Calculated properties

DFT (r2SCAN) gives rock-salt neodymium monosulfide a D(E) averaged from about 0.2 eV below to about 0.2 eV above EF of 1.152 states/eV per atom, a ⟨vF⟩ of 2.404 10⁵ m/s, a DOS spin polarization near EF of 73.61 % and a largest single-site spin moment (m_max) of 3.313 μ_B.
DFT-PBE gives PbZnSSe (P4/mmm) a D(E) averaged from about 0.2 eV below to about 0.2 eV above EF of 0.220 states/eV per atom and a ⟨vF⟩ of 6.835 10⁵ m/s.
TPSS gives AgNbP2 (R-3m) a D(E) averaged from about 0.2 eV below to about 0.2 eV above EF of 0.363 states/eV per atom and a ⟨vF⟩ of 3.571 10⁵ m/s.
RPBE predicts that tungsten(VI) sulfide (WS3) (Pm-3m) has a D(E) averaged from about 0.2 eV below to about 0.2 eV above EF of 0.681 states/eV per atom, a ⟨vF⟩ of 4.929 10⁵ m/s, a Hill-averaged shear modulus GH of 42.12 GPa, a VRH Young's modulus of 109.6 GPa, a second-order elastic constant C11 of 207.3 GPa and a second-order elastic constant C12 of 33.95 GPa.
DFT-PBEsol gives a sheet of ReMoS2Se2 a D(E) averaged from about 0.2 eV below to about 0.2 eV above EF of 0.448 states/eV per atom.
rSCAN predicts that B20 RhSn (under uniaxial strain of -0.5% in the [110] direction) (remark: doubtful) has a D(E) averaged from about 0.2 eV below to about 0.2 eV above EF of 0.229 states/eV per atom.
optB86b-vdW predicts that PbVGe2 (P-4m2) (with the lattice vectors of PbSiGe2) has a D(E) averaged from about 0.2 eV below to about 0.2 eV above EF of 0.793 states/eV per atom, a ⟨vF⟩ of 2.958 10⁵ m/s, a DOS spin polarization near EF of 39.12 % and a largest single-site spin moment (m_max) of 0.645 μ_B.
DFT-PBEsol gives Co3NiCu3Hg (P-6m2) (on the lattice of Co3NiCu3Zn) a D(E) averaged from about 0.2 eV below to about 0.2 eV above EF of 0.834 states/eV per atom, a DOS spin polarization near EF of -57.32 % and a largest single-site spin moment (m_max) of 1.477 μ_B.
DFT-PBEsol predicts that dipalladium silicide (Pd2Si) (P63/mmc) (under 6 GPa) has a D(E) averaged from about 0.2 eV below to about 0.2 eV above EF of 0.440 states/eV per atom.
DFT-PBEsol gives VMoN2 (P-6m2) a D(E) averaged from about 0.2 eV below to about 0.2 eV above EF of 0.484 states/eV per atom and a ⟨vF⟩ of 4.167 10⁵ m/s.
DFT-PBE predicts that Co2NiIn (I4/mmm) (+2.4% biaxial strain in the (001) plane, other dimensions held) has a D(E) averaged from about 0.2 eV below to about 0.2 eV above EF of 1.371 states/eV per atom, a ⟨vF⟩ of 2.168 10⁵ m/s, a DOS spin polarization near EF of -73.94 %, a largest single-site spin moment (m_max) of 1.489 μ_B, an energy difference ΔE with respect to the unstrained lattice of 15.43 meV per atom and an avg. in-plane stress (+ = tension) of 7.483 GPa.
r²SCAN+rVV10 predicts that InAl2 (I4/mmm) (under 8 GPa) has a D(E) averaged from about 0.2 eV below to about 0.2 eV above EF of 0.385 states/eV per atom.